{"compound": "In2Al3Ga3P6Sb2", "space_group": "Cm", "method": "r2SCAN", "ρ_calc [g/cc]": 4.145, "mean NN distance [Å]": 2.430, "unit-cell parameter a [Å]": 27.68, "cell parameter along the b axis [Å]": 4.053, "c-axis length [Å]": 7.008, "lattice parameter β (conventional cell) [°]": 104.7}
{"compound": "Zr4N4At3I", "space_group": "Fmm2", "method": "HSE06+D3", "ρ_calc [g/cc]": 6.436, "mean NN distance [Å]": 2.434, "unit-cell parameter a [Å]": 7.517, "cell parameter along the b axis [Å]": 8.190, "c-axis length [Å]": 19.74, "average distance d_avg from At to the 2 nearest atoms [Å]": 3.043}
{"compound": "Ni7AgAu4In4", "space_group": "P-43m", "method": "r2SCAN", "ρ_calc [g/cc]": 12.31, "mean NN distance [Å]": 2.648, "unit-cell parameter a [Å]": 6.198, "average distance d_avg from Ni to the 8 nearest atoms [Å]": 2.675, "average distance d_avg from Ag to the 8 nearest atoms [Å]": 2.753}
{"compound": "Al4Ta7ZrC4", "space_group": "Cm", "method": "r2SCAN", "ρ_calc [g/cc]": 10.77, "mean NN distance [Å]": 2.348, "unit-cell parameter a [Å]": 28.54, "cell parameter along the b axis [Å]": 3.100, "c-axis length [Å]": 5.376, "lattice parameter β (conventional cell) [°]": 100.8}
{"compound": "LuScAg4O8", "space_group": "I-4", "method": "r2SCAN", "ρ_calc [g/cc]": 7.774, "mean NN distance [Å]": 2.093, "unit-cell parameter a [Å]": 5.802, "c-axis length [Å]": 9.892, "average distance d_avg from Sc to the 8 nearest atoms [Å]": 2.280, "average distance d_avg from Lu to the 8 nearest atoms [Å]": 2.349}
{"compound": "Pt4SrBaGeSb3", "space_group": "I2_12_12_1", "method": "r2SCAN", "ρ_calc [g/cc]": 10.44, "mean NN distance [Å]": 2.826, "unit-cell parameter a [Å]": 6.605, "cell parameter along the b axis [Å]": 6.612, "c-axis length [Å]": 21.03, "average distance d_avg from Ba to the 18 nearest atoms [Å]": 3.590}
{"compound": "FeLaSrBaO6", "space_group": "F-43m", "method": "HSE06", "remark": "not the ground state", "ρ_calc [g/cc]": 5.951, "mean NN distance [Å]": 2.120, "unit-cell parameter a [Å]": 8.318, "average distance d_avg from Ba to the 12 nearest atoms [Å]": 2.949, "average distance d_avg from Sr to the 12 nearest atoms [Å]": 2.949}
{"compound": "RhNiCoPdO6", "space_group": "R3", "method": "r2SCAN", "ρ_calc [g/cc]": 7.107, "mean NN distance [Å]": 1.944, "unit-cell parameter a [Å]": 5.007, "c-axis length [Å]": 13.65, "average distance d_avg from Co to the 6 nearest atoms [Å]": 1.923, "average distance d_avg from Ni to the 6 nearest atoms [Å]": 2.031}